DFT results

DFT-PBEsol gives W₂VHf [F4̄3m, no. 216] a bulk modulus K of 222 GPa. rVV10 gives Ca₃Sb₂S₄Te₂ [R3̄m, no. 166] a bulk modulus K of 43 GPa. DFT-PBEsol predicts that InCa₂KBr₆ [R3, no. 146] has a bulk modulus K of 21 GPa. PET-MAD-S 1.6 (machine-learned potential) gives HfTiTa8Mo2 [P-1] a bulk modulus K of 145 GPa. PET-OMAD-S (machine-learned potential) predicts that BiIn₂YSeS₃ [Pm, no. 6] has a bulk modulus K of 40 GPa. PET-OMat-S (machine-learned potential) predicts that HfTa3C4 [Pm-3m] has a bulk modulus K of 290 GPa. DFT-HSE06 gives ReWTa₄ [P4/mmm, no. 123] a bulk modulus K of 253 GPa. Experimentally, MgO (periclase, Fm-3m) has a bulk modulus of 162.8 GPa (298 K, adiabatic, Voigt-Reuss-Hill average). PET-OMAD-S (machine-learned potential) predicts that MgO [F4̄3m, no. 216] has a bulk modulus K of 118 GPa.